Simulation summary

formula, symmetry, method, theoretical E_gap [eV], experiment
cristobalite-type aluminium phosphate, No. 82, r2SCAN, 6.49, AlPO4 (phase not stated): optical gap = 8.1 eV